Computed values

formula  space group  system  theory  remark  line resistivity at 295 K (5 nm CD, aspect ratio 1) [uOhm cm]  line resistivity at 295 K (10 nm CD, aspect ratio 1) [uOhm cm]  line resistivity at 295 K (20 nm CD, aspect ratio 1) [uOhm cm]
TaPd₂  No. 71  single-crystalline, (001) top surface, in-plane current with I ⟂ [100], specularity parameter p = 0 at all surfaces  r2SCAN + a Boltzmann size-effect model  not checked against measurements; its bulk resistivity comes from a calculation that missed its lab check  29.3  20.7  16.4
MgAu₂Ga  No. 194  (0001) single crystal, transport along [112̄0], fully diffuse surface scattering (p = 0)  r2SCAN + a Boltzmann size-effect model  not checked against measurements; its bulk resistivity comes from a calculation that missed its lab check  27.8  17.0  11.6